* BaMg2F6 [P4/mmm]: HSE06 theoretical band gap 9.39 eV